DFT results

Task: estimate the r2SCAN meta-GGA result for Y3Al4 [Immm].
Answer: bare conduction-electron plasma energy E_p 3.79 eV, smallest eigenvalue of the unscreened plasma frequency tensor 2.63 eV, lowest plasmon energy 13.98 eV, localized surface plasmon resonance quality factor −ε_1/ε_2 at 633 nm 0.03, solar energy absorption of an opaque layer 46 % and luminous transmittance of a 10 nm thick film 30 %

Q: What does r2SCAN meta-GGA give for HfNbAl4 [F-43m]?
A: The bare conduction-electron plasma energy E_p is 4.06 eV, the lowest plasmon energy is 17.26 eV, the solar energy absorption of an opaque layer is 44 %, the luminous transmittance of a 10 nm thick film is 18 % and the interband ε_2 averaged over 800–2500 nm is 34.

Q: What does r2SCAN meta-GGA give for SrNi5Ge2 [Immm]?
A: The bare conduction-electron plasma energy E_p is 3.54 eV, the smallest eigenvalue of the unscreened plasma frequency tensor is 2.90 eV, the lowest plasmon energy is 14.98 eV, the localized surface plasmon resonance quality factor −ε_1/ε_2 at 633 nm is 0.50, the solar energy absorption of an opaque layer is 38 % and the luminous transmittance of a 10 nm thick film is 30 %.

Q: What does r2SCAN meta-GGA give for Hf2Zr3In3 [Immm]?
A: The bare conduction-electron plasma energy E_p is 2.68 eV, the smallest eigenvalue of the unscreened plasma frequency tensor is 2.42 eV, the lowest plasmon energy is 14.48 eV, the localized surface plasmon resonance quality factor −ε_1/ε_2 at 633 nm is 0.00, the solar energy absorption of an opaque layer is 44 % and the luminous transmittance of a 10 nm thick film is 24 %.

Task: estimate the r2SCAN meta-GGA result for Sc4Rh2PtSn [R-3m].
Answer: bare conduction-electron plasma energy E_p 3.75 eV, smallest eigenvalue of the unscreened plasma frequency tensor 3.59 eV, lowest plasmon energy 12.98 eV, localized surface plasmon resonance quality factor −ε_1/ε_2 at 633 nm 0.31, solar energy absorption of an opaque layer 42 % and luminous transmittance of a 10 nm thick film 51 %

Task: estimate the r2SCAN meta-GGA result for TaRu5Ga4 [P4/mmm].
Answer: bare conduction-electron plasma energy E_p 5.14 eV, smallest eigenvalue of the unscreened plasma frequency tensor 2.95 eV, lowest plasmon energy 21.70 eV, solar energy absorption of an opaque layer 46 %, luminous transmittance of a 10 nm thick film 24 % and width of the photon-energy range with hyperbolic dispersion 0.00 eV

Task: estimate the r2SCAN meta-GGA result for Sc2ZrIr3 [Cmmm].
Answer: bare conduction-electron plasma energy E_p 5.19 eV, smallest eigenvalue of the unscreened plasma frequency tensor 3.42 eV, lowest plasmon energy 13.39 eV, localized surface plasmon resonance quality factor −ε_1/ε_2 at 633 nm 0.23, solar energy absorption of an opaque layer 41 % and luminous transmittance of a 10 nm thick film 32 %

Task: estimate the r2SCAN meta-GGA result for InTiS2 [C2/m].
Answer: bare conduction-electron plasma energy E_p 4.06 eV, smallest eigenvalue of the unscreened plasma frequency tensor 1.93 eV, lowest plasmon energy 7.67 eV, solar energy absorption of an opaque layer 52 %, luminous transmittance of a 10 nm thick film 42 % and width of the photon-energy range with hyperbolic dispersion 0.04 eV

Q: What does r²SCAN+rVV10 give for InSe [Pmmn]?
A: The bare conduction-electron plasma energy E_p is 2.47 eV, the smallest eigenvalue of the unscreened plasma frequency tensor is 1.09 eV, the lowest plasmon energy is 1.07 eV, the interband transition threshold is 1.25 eV, the width of the transparency window above the plasmon is 0.18 eV and the solar energy absorption of an opaque layer is 65 %.

Task: estimate the r2SCAN meta-GGA result for GdAg6O8Cl [Fm-3m].
Answer: bare conduction-electron plasma energy E_p 2.26 eV, solar energy absorption of an opaque layer 70 %, luminous transmittance of a 10 nm thick film 54 % and interband ε_2 averaged over 800–2500 nm 4.3

Q: What does r2SCAN meta-GGA give for PdPt4Au2 [Cmmm]?
A: The bare conduction-electron plasma energy E_p is 5.69 eV, the smallest eigenvalue of the unscreened plasma frequency tensor is 4.37 eV, the localized surface plasmon resonance quality factor −ε_1/ε_2 at 633 nm is 0.85, the solar energy absorption of an opaque layer is 25 %, the luminous transmittance of a 10 nm thick film is 21 % and the width of the photon-energy range with hyperbolic dispersion is 0.00 eV.

Task: estimate the r2SCAN meta-GGA result for La5Ru2Pd [I4/mcm].
Answer: bare conduction-electron plasma energy E_p 2.52 eV, smallest eigenvalue of the unscreened plasma frequency tensor 2.32 eV, lowest plasmon energy 10.76 eV, localized surface plasmon resonance quality factor −ε_1/ε_2 at 633 nm 0.20, solar energy absorption of an opaque layer 38 % and luminous transmittance of a 10 nm thick film 19 %

Task: estimate the r2SCAN meta-GGA result for Y5IrPd2 [Pbam].
Answer: bare conduction-electron plasma energy E_p 2.58 eV, smallest eigenvalue of the unscreened plasma frequency tensor 2.02 eV, lowest plasmon energy 12.23 eV, localized surface plasmon resonance quality factor −ε_1/ε_2 at 633 nm 0.32, solar energy absorption of an opaque layer 44 % and luminous transmittance of a 10 nm thick film 38 %

Task: estimate the r2SCAN meta-GGA result for Hf4RhAg [P4/mmm].
Answer: bare conduction-electron plasma energy E_p 3.75 eV, smallest eigenvalue of the unscreened plasma frequency tensor 2.37 eV, lowest plasmon energy 13.27 eV, solar energy absorption of an opaque layer 43 %, luminous transmittance of a 10 nm thick film 21 % and width of the photon-energy range with hyperbolic dispersion 0.00 eV

Q: What does r2SCAN meta-GGA give for Pd5Ge [Cmmm]?
A: The bare conduction-electron plasma energy E_p is 4.45 eV, the smallest eigenvalue of the unscreened plasma frequency tensor is 2.82 eV, the localized surface plasmon resonance quality factor −ε_1/ε_2 at 633 nm is 0.47, the solar energy absorption of an opaque layer is 33 %, the luminous transmittance of a 10 nm thick film is 24 % and the width of the photon-energy range with hyperbolic dispersion is 0.00 eV.

Q: What does r²SCAN+rVV10 give for La2PS [P4/mmm]?
A: The bare conduction-electron plasma energy E_p is 4.30 eV, the lowest plasmon energy is 1.50 eV, the width of the transparency window above the plasmon is 0.14 eV, the solar energy absorption of an opaque layer is 58 %, the luminous transmittance of a 10 nm thick film is 65 % and the width of the photon-energy range with hyperbolic dispersion is 0.00 eV.